Calculated properties

Calculations on the reaction HfCp2Cl2 → Hf(C5H5)2Cl* + Cl* (HfCp2Cl2 = dichlorobis(cyclopentadienyl)hafnium) on Cu2O(100) with 5.6×10¹⁴ cm⁻² bridging OH (copper native oxide model) (1.43 nm² cell) with r2SCAN+rVV10 yield a Bader atomic charge of the Cu atom taking part in the reaction, at the transition state of 0.62 e, a Bader atomic charge of the O atom taking part in the reaction, at the transition state of -1.24 e, a Bader atomic charge of the Hf atom taking part in the reaction, at the transition state of 2.30 e and a Bader atomic charge of the Cl atom taking part in the reaction, at the transition state of -0.74 e.